a-Ga$_{2}$O$_{3}$, Ga atom (bonded to 5 O at 1.81 to 2.03 Å), defect-free quenched configuration #1
functional: HSE06 on r²SCAN geometries
remark: such values missed their lab check; a learned potential made the glass; the sign means little, as η is near 1
nuclear quadrupole coupling constant C_Q of ⁷¹Ga: -10.8 MHz

amorphous GaZnO_x (Ga/Zn = 2/1), Ga atom (neighbours O at 1.82, 1.87, 1.92 and 1.96 Å; nearest metal Ga at 3.03 Å; 2.44 Å from the defect) at an O vacancy (charge +2; the missing O was bonded to 3 Ga; nearest metals Ga at 2.0 Å, Ga at 2.2 Å, Ga at 2.4 Å, Zn at 3.1 Å and Ga at 3.1 Å)
functional: DFT (r2SCAN)
remark: such values missed their lab check; a learned potential made the glass
nuclear quadrupole coupling constant C_Q of ⁷¹Ga: 43.7 MHz
quadrupolar asymmetry: 0.22